V2N (P-31m), H migration by the interstitial mechanism by RPBE on rescaled r2SCAN geometries (remark: not checked against measurements; reaching this path from the most stable site may cost more) => migration energy Em within the (001) plane excluding ZPE 0.63 eV, Em in the (001) plane (incl. r2SCAN ZPE) 0.69 eV
TiSi2 (Fddd), N migration by the interstitial mechanism, with a the shortest axis and c the longest by r2SCAN+rVV10 on rescaled r2SCAN geometries (remark: not checked against measurements) => migration energy Em within the (001) plane excluding ZPE 1.01 eV, Em in the (001) plane (incl. r2SCAN ZPE) 0.97 eV
ZrB2 (zirconium diboride) (P6/mmm), migration of the H interstitial by r²SCAN (remark: not checked against measurements) => migration energy Em within the (001) plane excluding ZPE 0.50 eV, zero-point-corrected activation energy for migration in the (001) plane 0.46 eV
TiAl3 (titanium trialuminide) (I4/mmm), migration of the B interstitial by r2SCAN+rVV10 on rescaled r2SCAN geometries (remark: not checked against measurements) => migration energy Em within the (001) plane excluding ZPE 1.46 eV, Em in the (001) plane (incl. r2SCAN ZPE) 1.44 eV
Ti2AlC (P63/mmc), migration of the B interstitial by r²SCAN (remark: not checked against measurements) => migration energy Em within the (001) plane excluding ZPE 1.10 eV, zero-point-corrected activation energy for migration in the (001) plane 1.08 eV
NbAl3 (niobium trialuminide) (I4/mmm), migration of the F interstitial by PBEsol on rescaled r2SCAN geometries (remark: not checked against measurements; a lower path may have been missed; the barrier differs much at the rougher settings that chose the path) => migration energy Em within the (001) plane excluding ZPE 0.38 eV, Em in the (001) plane (incl. r2SCAN ZPE) 0.36 eV
Ta2AlC (P63/mmc), migration of the H interstitial by PBEsol on rescaled r2SCAN geometries (remark: not checked against measurements) => migration energy Em within the (001) plane excluding ZPE 0.50 eV, Em in the (001) plane (incl. r2SCAN ZPE) 0.51 eV
TiAl (titanium aluminide) (P4/mmm), migration of the C interstitial by RPBE on rescaled r2SCAN geometries (remark: not checked against measurements; run without spin, though r2SCAN would give the crystal moments; reaching this path from the most stable site may cost more) => migration energy Em within the (001) plane excluding ZPE 2.34 eV, Em in the (001) plane (incl. r2SCAN ZPE) 2.30 eV